DFT results

hafnium carbide [#225], Ge at the C position by r2SCAN → Ge Bader charge -1.35 e, local magnetic moment on Ge 0 Bohr magnetons, Ω_rel 13.1 Å³, shortest germanium-hafnium distance 2.49 Å
bare Ge(100), with buckled dimers (p(2×2)), surface Ge atom (bonded to 3 Ge, and to Cl of the adsorbate; 0.6 Å below the adsorbate-free surface's top heavy atom) beside intact adsorbed AlCl3, coverage 0.78 per nm² by r²SCAN on r²SCAN+rVV10 geometries → Bader effective charge of germanium in the ground state 0.24 e, Q_Bader of Ge (final state, incl. core-hole charge) 0.01 e
an extra Ge atom in amorphous Ta50Si20N30, relaxed from the largest voids, mean over sites by r2SCAN (remark: a learned potential made the glass) → Ge Bader charge in the transition state for the lowest-barrier migration hop -0.73 e, atomic volume of Ge from Bader analysis, saddle point of the easiest hop 19.0 Å³, magnetic moment of Ge at the saddle point of the jump with the lowest migration barrier 0 Bohr magnetons, shortest interatomic distance to Ge at the saddle point of the minimum-barrier jump 2.40 Å
dimolybdenum nitride [#141], Ge interstitial defect by r2SCAN → Ge Bader charge -0.59 e, local magnetic moment on Ge 0 Bohr magnetons, Ω_rel 18.8 Å³, shortest germanium-molybdenum distance 2.32 Å, shortest germanium-nitrogen distance 2.89 Å